orthorhombic As$_{3}$N$_{5}$ (#44), (100) in-plane biaxial strain of +2.4%, no out-of-plane cell relaxation by SevenNet-0 (machine-learned potential) -> energy relative to the unstrained cell 5.863 meV/atom, mean in-plane stress, positive in tension 3.211 GPa
trigonal HfSSe (#156), sheared by +6.75% between the [1$\bar{1}$00] and [0001] axes by LDA -> energy relative to the unstrained cell 4.853 meV/atom, shear stress 1.093 GPa
trigonal LiSbTe$_{2}$ (#164), ε_[0001] = -2%, uniaxial by MACE-MPA-0 (machine-learned potential) -> energy relative to the unstrained cell 1.109 meV/atom, uniaxial stress, positive in tension -0.642 GPa
Cu2O (Pn-3m), +4.5% shear strain between [001] and [110] by rigid-ion Morse (force field) -> energy relative to the unstrained cell 1.640 meV/atom, shear stress 0.917 GPa
trigonal Zn$_{3}$In$_{2}$S$_{6}$ (#156), +2.25% [1$\bar{1}$00] uniaxial strain, lateral dimensions fixed by PET-OMat-S+D3(BJ) (machine-learned potential) -> energy relative to the unstrained cell 3.456 meV/atom, uniaxial stress, positive in tension 2.216 GPa
tetragonal Cs$_{2}$Cu$_{2}$TiSe$_{4}$ (#132), biaxial ε$_{∥}$ = -1%, (001) plane by PET-MAD-S 1.6 (machine-learned potential) -> energy relative to the unstrained cell 0.968 meV/atom, mean in-plane stress, positive in tension -0.567 GPa
monoclinic Ta$_{3}$NbO$_{10}$ (#8), biaxial ε$_{∥}$ = +0.75%, (100) plane by PET-OMat-S (machine-learned potential) -> energy relative to the unstrained cell 1.898 meV/atom, mean in-plane stress, positive in tension 2.895 GPa
double perovskite LiLa$_{2}$TaO$_{6}$, (001) in-plane biaxial strain of +2%, no out-of-plane cell relaxation by PBEsol -> energy relative to the unstrained cell 6.484 meV/atom, mean in-plane stress, positive in tension 4.273 GPa
trigonal In$_{5}$GaP$_{6}$ (#156), ε_[0001] = -0.75%, uniaxial by PET-OMat-S+D3(BJ) (machine-learned potential) -> energy relative to the unstrained cell 0.480 meV/atom, uniaxial stress, positive in tension -0.832 GPa
monoclinic Pt$_{2}$Ni$_{2}$GeSi$_{3}$ (#6), (100) in-plane biaxial strain of +1.6%, no out-of-plane cell relaxation by PBE (remark: doubtful) -> energy relative to the unstrained cell 7.532 meV/atom
hexagonal MgZnO$_{2}$ (#187), (10$\bar{1}$0) in-plane biaxial strain of -1.5%, no out-of-plane cell relaxation by WC -> energy relative to the unstrained cell 4.846 meV/atom, mean in-plane stress, positive in tension -5.118 GPa
tetragonal Ba$_{2}$YTaO$_{6}$ (#123), ε_[110] = +1%, uniaxial by CHGNet 0.3.0 (machine-learned potential) -> energy relative to the unstrained cell 0.970 meV/atom, uniaxial stress, positive in tension 1.937 GPa
ringwoodite (Mg$_{2}$SiO$_{4}$), biaxial ε$_{∥}$ = -3%, (001) plane by PET-OMat-S (machine-learned potential) -> energy relative to the unstrained cell 20.02 meV/atom, mean in-plane stress, positive in tension -11.70 GPa
hexagonal WMoTe$_{4}$ (#187), biaxial ε$_{∥}$ = +3%, (0001) plane by rev-vdW-DF2 -> energy relative to the unstrained cell 19.91 meV/atom, mean in-plane stress, positive in tension 4.103 GPa
Ge$_{2}$SSe, nanosheet, +2% in-plane biaxial strain by r2SCAN (remark: doubtful: it relaxed to a cell whose proportions differ from the given one's by over 8%) -> energy relative to the unstrained cell 4.987 meV/atom, mean in-plane stress, positive in tension 0.867 N/m
trigonal GaAlAsSb (#156), ε_[0001] = +1.6%, uniaxial by LDA -> energy relative to the unstrained cell 2.550 meV/atom, uniaxial stress, positive in tension 2.011 GPa